compound & case & functional & remark & E$_{B}$(P 2p3/2) (adsorbate-free surface E$_{vac}$ = 0, calibrated to one experimental line) [eV] & P 2p3/2 CLS relative to the substrate component [eV] & initial-state contribution to the substrate-referenced phosphorus 2p3/2 binding-energy shift [eV] & relaxation contribution to the P 2p3/2 chemical shift with respect to the substrate peak [eV] \\
\hline
bare InP(110) & surface P atom (bonded to 3 In, and to Si of the adsorbate; 0.4 Å below the adsorbate-free surface's top heavy atom) beside reacted SiH2I2 (split into H2ISi (on In and P) and I (on In)), coverage 0.68 per nm² & r²SCAN ΔSCF on r²SCAN+rVV10 geometries & its lab check passed, but had no case like this; other products may be lower & 133.96 & 0.64 & 0.32 & 0.32 \\